Computed values

* Si/Ti-terminated (131) surface of C54-type TiSi₂ with an adsorbed CH₃C layer (lattice constants a < b < c), periodic surface cell of 1.11 square nanometres: RPBE//rev-vdW-DF2 (remark: not checked against measurements) mean energy of formation per adsorbate from CH₄(g) and H₂(g) at 0.9 per nm² 2.07 eV, mean energy of formation per adsorbate from CH₄(g) and H₂(g) at 1.8 per nm² 2.08 eV, mean energy of formation per adsorbate from CH₄(g) and H₂(g) at 2.7 per nm² 2.14 eV, mean energy of formation per adsorbate from CH₄(g) and H₂(g) at 3.6 per nm² 2.14 eV, mean energy of formation per adsorbate from CH₄(g) and H₂(g) at 5.4 per nm² 2.26 eV, mean energy of formation per adsorbate from CH₄(g) and H₂(g) at 7.2 per nm² 2.42 eV